1. YNbO4 (yttrium orthoniobate) (F-43m, cubic): PBEsol (remark: without LO-TO splitting) highest-frequency Γ mode without LO–TO splitting 948 1/cm; vs lab value: YNbO4 (M fergusonite (monoclinic), C2/c): highest zone-centre phonon = 832 cm⁻¹ (Raman-active modes only, Raman spectroscopy)
2. A15 V3Pt (Pm-3n, cubic), +2.4% equibiaxial strain in (001), other strain components zero: r2SCAN (remark: without LO-TO splitting) highest-frequency Γ mode without LO–TO splitting 253 1/cm
3. TaNb2N (Cmmm), on the lattice of TaCr2N: r2SCAN (remark: without LO-TO splitting) highest-frequency Γ mode without LO–TO splitting 829 1/cm
4. BaPt4Al (F-43m, cubic): PBEsol (remark: without LO-TO splitting) highest-frequency Γ mode without LO–TO splitting 218 1/cm